Simulation summary

| Compound | System | Method | Remark | Activation barrier from the adsorbed state [eV] | TS energy vs. separated reactants [eV] | Backward barrier from the adsorbed products [eV] | Maximum uphill energy along the full pathway through desorption, from any state to any later one [eV] |
|---|---|---|---|---|---|---|---|
| α-cristobalite SiO2(101) with 4.9 single silanols per nm² | reaction O-Hf(OMe)3* + H → O-Hf(OMe)2* + MeOH (ligand's removal by a hydrogen atom; following O-H* + Hf(OMe)4 → O-Hf(OMe)3* + MeOH; the grafted Hf is bonded to one O and one OH of the surface), 1.63 nm² cell | ωB97M-V//r2SCAN+rVV10 | not checked against measurements | 0.42 | 0.50 | 0.43 | 0.79 |